Computed values

Calculations on substitutional iridium on an niobium site in a-NbN (mean of the per-site values) with PBEsol on r2SCAN geometries (remark: not checked against measurements; a learned potential made the glass; some hops don't start from their lowest state; sites were chosen for an easy hop of the host's atom) yield a binding energy of the solute–V_Nb pair at neighbouring sites (positive = bound) of -0.26 eV.
With rev-vdW-DF2, we obtain for SiBr3N(CH3)2(a) → SiBr2N(CH3)2(a) + Br(a) on the Si-terminated (110) face of Mo5Si3 (remark: this method missed its lab check) an energy barrier for the surface reaction from the adsorbed initial state of 0.29 eV and a TS energy vs. gas-phase reactant of -0.38 eV.
With DFT-r2SCAN, we obtain for the P–O complex (P_Si–O_i) in beta-N4Si3 (N↑ − N↓ equivalent to 1 μB at q = 0 and 0 μB at q = -1) (remark: it has rearranged away from the named sites; such energies were too low in their lab check) a vertical emission energy for radiative electron capture at charge state 0 of 3.02 eV, an E_opt (vertical), electron photoionization to the conduction band from charge -1 of 4.65 eV, an Eem for hole capture at q = -1 (vertical, if radiative) of 0.34 eV and a vertical optical ionization energy, hole to the valence band, initial charge state 0 of 1.97 eV.
Calculations on the gas-phase protolysis Ru(acac)2(CO)2 + HI → Ru(acac)I(CO)2 + Hacac (Hacac: acetylacetone (enol), acac: acetylacetonate) with PW6B95-D3(BJ)//ωB97X-D3(BJ) (remark: the same calculation in ωB97M-V missed its lab check on transition metals' reaction enthalpies) yield a ΔH_rxn at 298 K of 18.9 kJ/mol.
With ωB97X-D3(BJ), we obtain for gaseous Sc(allyl)3 (name: tris(allyl)scandium) a Sc partial atomic charge (Hirshfeld) of 0.41 e, a least positive Hirshfeld charge on one allyl ligand of -0.14 e and a most positive Hirshfeld charge on one allyl ligand of -0.13 e.
Calculations on an O vacancy near the interface of amorphous ZrO2 on amorphous Al2O3 (0.6 Å into the amorphous ZrO2 from interface 1, total charge +2, reaction: H in the O vacancy + H on a nearby anion → the vacancy + H2) with DFT-HSE06 (remark: one path at one site in one model; the vacancy has moved by the end; the products have a lower arrangement; not checked against measurements) yield a backward barrier of 1.11 eV.
With RPBE//rev-vdW-DF2, we obtain for decomposition of adsorbed CHCC(O)CHCHCC to adsorbed CCCHCHCO and adsorbed CHC on the Rh(100) surface an energy barrier for the surface reaction from the adsorbed initial state of 0.80 eV.
Calculations on an ordered monolayer of the carboxylic acid C12H24O3 (R-COOH → RCOO* + ½ H2, R = 11-hydroxyundecyl) on adsorbate-free Co(0001) surface (coverage 5.44 molecules nm⁻², 2 per surface cell) with r2SCAN+rVV10 on rev-vdW-DF2 geometries (remark: not checked against measurements) yield a per-molecule reaction energy ΔEr (from the uncoated surface and gaseous reactant, ΔEr < 0 favorable) of -2.19 eV and a Φ_bare of 5.12 eV.